Calculated properties

Compound; System; Functional; Remark; Result
monoclinic HfO₂, space group P21/c, with Si on 6.25% and Ti on 6.25% of cation sites; σ = 0, single SQS configuration, Hf₂₈Si₂Ti₂O₆₄; r2SCAN+rVV10; a more distorted form of the stress-free monoclinic phase is lower; "mean Si charge state from Bader partitioning, positive for electron loss 3.29 e; mean Hf charge state from Bader partitioning, positive for electron loss 2.72 e; mean Ti charge state from Bader partitioning, positive for electron loss 2.36 e; mean O charge state from Bader partitioning, positive for electron loss -1.37 e"
polar o-ZrO₂ co-doped on the cation sublattice with Si (3.12%) and Sn (3.12%); σ = 0, single SQS configuration, Zr₃₀SiSnO₆₄; r2SCAN+rVV10; -; "mean Si charge state from Bader partitioning, positive for electron loss 3.29 e; mean Zr charge state from Bader partitioning, positive for electron loss 2.69 e; mean Sn charge state from Bader partitioning, positive for electron loss 2.60 e; mean O charge state from Bader partitioning, positive for electron loss -1.35 e"